Formula	Space group	System	Theory	Remark	Result	observed
Li2SiS3	Cmc21	-	DD-r2SCANH	-	calculated E_gap 5.05 eV	-
SrY2O2	I4/mmm	-	PBEsol	-	shear elastic modulus 21 GPa; Young's modulus of elasticity 54 GPa	-
Sn3Bi2Te6	R-3m	-	r2SCAN+U	-	shear elastic modulus 18 GPa; Young's modulus of elasticity 44 GPa	-
ZnMnCr4S8	F-43m	-	r²SCAN	without scattering by spins	lattice thermal conductivity along the a axis at room temperature from the Boltzmann transport equation with r2SCAN 17.07 W m⁻¹ K⁻¹; lattice thermal conductivity along the b axis at room temperature (BTE, r2SCAN) 17.07 W m⁻¹ K⁻¹; r2SCAN BTE lattice thermal conductivity along c at room temperature 17.07 W m⁻¹ K⁻¹; isotope-pure κph at room temperature, averaged over directions (BTE, r2SCAN) 17.34 W m⁻¹ K⁻¹; maximum directional lattice thermal conductivity at room temperature from the Boltzmann transport equation with r2SCAN 17.07 W m⁻¹ K⁻¹	-
In2SnO5	I41/amd	(001) surface	r²SCAN	may be polar	surface formation energy 1.42 J m-2	-
Sn2MgO5	Cmcm	-	HSE06+D3	-	volume 12.7 Å³/atom	-
Co4ZrB4	P42/n	-	r2SCAN, with independent particles	-	Im(ñ) of the film at 365 nm 2.25; film n at 365 nm 2.55	-
MoNa3O4	Pmn21	-	r2SCAN+U with independent particles and r2SCAN+U's gap, at long wavelengths	-	zero-frequency birefringence at the independent-particle level 0.021; static refractive index in the independent-particle approximation 1.79	-
Zr2Se2S	R-3m	-	Meep, on r2SCAN+rVV10	-	extinction ratio of the wire grid at 365 nm 26.2 dB; wire-grid transmission for the passed polarisation at 365 nm 66 %	-
GeV3O9	Cc	-	HSE06	-	thermal-conductivity-weighted median phonon mean free path at room temperature from HSE06 BTE calculations 7.4 nm; fraction of the scattering of heat-carrying phonons arising from four-phonon (4ph) processes in an HSE06 Boltzmann transport calculation at room temperature 33.1 %; HSE06 lattice thermal conductivity for 50 nm grains normalized to the bulk value at room temperature 81.9 %	-
bismuth selenochloride	Pnma	-	r2SCAN+rVV10	-	shear elastic modulus 14 GPa; Young's modulus of elasticity 35 GPa	-
Al2MgTe4	I-4	carriers: holes, per-atom: 0.1	PBEsol	-	superconducting transition temperature at a doping of 0.1 holes per atom 3.0 K; anisotropic Tc at a doping of 0.1 holes per atom 3.2 K; electron-phonon coupling constant λ at a doping of 0.1 holes per atom 0.77; electron-phonon-coupling-weighted log-average phonon energy at a hole concentration of 0.1 per atom 6.9 meV	-
In2Ba6O	P21/c	-	r²SCAN	without scattering by electrons or spins; metallic, and in good metals electrons carry most of the heat; the lattice part leaves out scattering by electrons, so may be too high	lattice thermal conductivity along the a axis at room temperature from the Boltzmann transport equation with r2SCAN 0.37 W m⁻¹ K⁻¹; lattice thermal conductivity along the b axis at room temperature (BTE, r2SCAN) 0.34 W m⁻¹ K⁻¹; r2SCAN BTE lattice thermal conductivity along c at room temperature 0.34 W m⁻¹ K⁻¹; isotope-pure κph at room temperature, averaged over directions (BTE, r2SCAN) 0.35 W m⁻¹ K⁻¹; maximum directional lattice thermal conductivity at room temperature from the Boltzmann transport equation with r2SCAN 0.37 W m⁻¹ K⁻¹	-
CdAlSbSe	I212121	temperature: 300	Boltzmann equation in r2SCAN+rVV10	-	mean κ_lat at room temperature obtained by solving the phonon Boltzmann equation with r2SCAN force constants 1.73 W m⁻¹ K⁻¹; 300 K lattice thermal conductivity (LTC) in the lowest-κ direction from r2SCAN Boltzmann transport calculations 1.54 W m⁻¹ K⁻¹; lattice thermal conductivity anisotropy ratio κ_max/κ_min at room temperature (BTE, r2SCAN) 1.26; mean relative spectral width of the phonon modes at room temperature from Boltzmann transport theory at the r²SCAN level 3.40 %; off-diagonal fraction κOD/κL at room temperature (BTE, r2SCAN) 6.06 %	-
thallium tin triiodide	Cmcm	-	HSE06	-	total magnetic moment per atom 0.00 μB/atom	-
SnCdSbP	I212121	-	r²SCAN	-	shear elastic modulus 24 GPa; Young's modulus of elasticity 62 GPa	-
scheelite SrWO4	I41/a	-	r2SCANh	-	total magnetic moment per atom 0.00 μB/atom	-
Ba3SrNb2O9	P63/m	-	r²SCAN	-	frequency of the highest optical mode at q = 0 neglecting LO–TO splitting 807 1/cm; Raman shift of the strongest line from 700 to 1400 cm⁻¹ 807 1/cm; Raman efficiency of the most intense line between 700 and 1400 cm⁻¹ 107.7 10⁻⁹ per cm and steradian; area of the dominant Raman band in the 700–1400 cm⁻¹ window normalised to the whole-spectrum area 19 %; total Raman scattering efficiency in the 700–1400 cm⁻¹ range (excluding LO modes) 107.7 10⁻⁹ per cm and steradian	-
Bi2MgSr	I4/mmm	(118) surface	r²SCAN	-	surface formation energy 0.54 J m-2	-
In2TiO5	Pnma	-	HSE06	-	electronic contribution to the dielectric constant 4.57; lowest zone-center optical phonon frequency 72 1/cm; max. Gamma-point phonon frequency (incl. LO/TO splitting) 856 1/cm	-
Ti4GaN3	P63/mmc	-	a learned potential, quasi-harmonic to first order, on a structure that the potential relaxed and DFT didn't	-	coefficient of linear thermal expansion parallel to c at room temperature (machine learning force field) 7.1 ppm/K	-
Ba7In3O2	Cmmm	-	r2SCAN+rVV10	-	E_f -1.29 eV per atom	-
V5C2	P-1	(01-1) surface	r²SCAN	-	E_vac − EF 3.52 eV	-
alpha-boron oxide	P3121	temperature: 300	HSE06	-	κL along c at room temperature (HSE06, phonon BTE) 3.55 W m⁻¹ K⁻¹	B2O3 (amorphous): thermal conductivity 0.58 W/(m K) (300 K)
lithium hydroxide	P4/nmm	-	HSE06+D3	-	calculated minimum direct band gap 6.29 eV; mass per unit volume 1.62 g/cm^3; formation energy with respect to competing phases 12 meV per atom	density 1.45 g/cm³ (298 K)
chalcopyrite CuGaTe2	I-42d	-	a fit to the RPA's screening (on r2SCAN's bands)	-	inverse screening length 1.17 Å⁻¹	-
RuNiCaB2	I-4m2	-	r²SCAN	-	total magnetic moment per atom 0.00 μB/atom	-
RuSrSi2	P21/m	-	linear response in r2SCAN	-	electron-phonon coupling strength 0.33	-
ordered HgTe0.25S0.75	Pmn21	-	r2SCANh	-	calculated E_gap 0.23 eV	-
Al5La3O12	Ia-3d	(110) surface	r²SCAN	-	surface formation energy 1.27 J m-2	-
Cr4SiS8	F-43m	-	r²SCAN	-	volume 18.4 Å³/atom	-
ordered ScSe0.75S0.25	R-3m	-	r2SCAN, for the best-conducting or the mean polarisation	-	energy ħω_pl of the lowest plasma resonance (highest-conductivity or mean polarisation) 2.58 eV	-